[HSE06 hybrid DFT] ScPdGa intermetallic [P-6m2], (11-20) surface plane, 13.1 Å thick film: electronic DOS in a window of about ±0.2 eV centered on the Fermi energy = 0.455 states/eV per atom
[r2SCAN+rVV10] Y2Ti2O5S2 [I4/mmm], (101) surface, 7.4 Å film: theoretical electronic band gap = 1.5 eV; vs experimental value: bulk Y2Ti2O5S2 (I4/mmm): band gap = 1.9 eV
[DFT (PBEsol)] VPd14Ga [P4/mmm], neutral V-on-Pd antisite (site 5 of 5), 32-atom cell, from the pure elements: formation energy E_f = -1.0 eV
[HISS] HfSeTe [Cm]: electronic DOS in a window of about ±0.4 eV centered on the Fermi energy = 0.042 states/eV per atom
[r2SCAN+D3(BJ)] hafnium trisulphide (HfS3) [P2_1/m], Ge_S (site 3 of 3), 1/24 substitution: energy of substitution = 4.7 eV
[DFT (PBEsol)] Ruddlesden–Popper Ti2Sr3O7, Au_Ti, 1/8 substitution: energy of substitution = 10.7 eV
[r2SCAN+SOC] InGa2Al2P5 [Cm], (010) surface, 7.8 Å film (remark: doubtful: it includes the strain energy of another functional's geometry): surface energy = 0.9 J/m2
[DFT (PBEsol)] IrPt2NiAl4 intermetallic [Fmm2]: average volume per atom = 14 A^3/atom
[HSE03] yttrium ruthenium silver carbide Y2RuAgC [P4/mmm]: electronic DOS in a window of about ±0.4 eV centered on the Fermi energy = 0.396 states/eV per atom
[HISS] TiKPSe5 [P-1], K_i^{×}, 32 atoms per supercell: theoretical width of the largest electronic gap close to EF = 2.023 eV, theoretical energy of the lowest unoccupied state relative to the highest occupied state = 2.023 eV, net magnetic moment of the simulation cell (spin only) = 1 μB, maximum atom-resolved spin moment = 0.589 μB
[DFT (PBEsol)] VRb2F2Br4 [I4/mmm], (101) surface plane, 11.6 Å thick film: maximum atom-resolved spin moment = 0.930 μB
[WC] elemental gallium (Ga) [Cmcm], (010) surface plane, 8.0 Å thick film: theoretical electronic band gap = 0.0 eV; vs experimental value: bulk Ga (phase not stated): band gap = 0 eV (a metal, no gap)
[r2SCAN meta-GGA] Zr6NO [P-31c], B_O, 1/4 substitution: electronic DOS in a window of about ±0.4 eV centered on the Fermi energy = 0.697 states/eV per atom
[r2SCAN meta-GGA] PbSr3Sb2O [I4mm]: directional harmonic mean hole mass ⟨1/mh*⟩⁻¹ = 0.231 m_0, mixing enthalpy with respect to I4mm Sr4Sb2O and I4mm Pb4Sb2O = -64.71 meV per atom
[DFT (PBEsol)] zirconium titanium tin oxide Zr2TiSnO8 [Pmma] (remark: doubtful: the cell and its end members may not have kept one structure): mixing enthalpy with respect to Pmma ZrTiO4 and Pmma ZrSnO4 = -1.865 meV per atom
[DFT-LDA] hafnium nickel silicide Hf4NiSi [P4/mcc], V_Hf^{×}, 24-atom host supercell, chemical potentials taken from the elemental phases (remark: doubtful: it includes the strain energy of another functional's geometry): formation energy E_f = 3.9 eV